Computed values

Task: estimate the r2SCAN meta-GGA result for N on O's site in amorphous In-Ga-Zn oxide (In:Ga:Zn = 2:2:1) (charge +1, as N bonded to an O, with O bonded to In at 2.17 Å, and N bonded to Ga at 1.92 Å, In at 2.17 Å, In at 2.22 Å) (remark: a learned potential made the glass).
Answer: O-N bond length 1.496 Å, highest harmonic wavenumber of the defect's atoms, with the host held 787 cm-1, Bader charge of that O -0.83 e and Bader charge of that N -0.90 e

Q: What does unimolecular rate theory on PBE0-D3(BJ) give for gaseous OCHCHCO (10 Pa in N₂ carrier gas at 100 Pa) (remark: the same calculation in ωB97M-V missed its lab check on main-group rates; faster routes may be missing; the fastest channel needs a change of spin, so may be far slower; a species has a lower, rearranged form)?
A: The log10 of an upper bound on the total one-step unimolecular decomposition rate in s⁻¹ (100 °C) is -30.3, the log10 of an upper bound on the total one-step unimolecular decomposition rate in s⁻¹ (200 °C) is -20.5, the log10 of an upper bound on the total one-step unimolecular decomposition rate in s⁻¹ (300 °C) is -14.2, the log10 of an upper bound on the total one-step unimolecular decomposition rate in s⁻¹ (400 °C) is -9.9 and the temperature at which an upper bound on the total one-step unimolecular decomposition rate reaches 0.01 s⁻¹ is 735 °C.